Computed values

1. LiNbO2(0001) [P63/mmc]/ZnTiO3(0001) [R-3]: r2SCAN+rVV10 with HSE06 band edges valence-band edge of LiNbO2 above that of ZnTiO3 3.49 eV, conduction-band edge of LiNbO2 above that of ZnTiO3 1.09 eV